DFT results

A 2D slab of HfSnS4 (space group C2/c) (1 layer) was studied in r2SCAN+rVV10, where its electron affinity equals 5.60 eV. Within r2SCAN+D3(BJ), a sheet of Mo2S3Se (space group Pmc21) (2 layers) (remark: doubtful) is found to have an electron affinity of 4.85 eV.